formula; space group; case; method; result
WTiS₂Se₂; P3̄m1, trigonal; -; rVV10; bulk modulus B 50 GPa
CuFeHf₄P₂; Pm, monoclinic; ε_[001] = +1%, uniaxial; r2SCAN meta-GGA; V/N 16 Å³/atom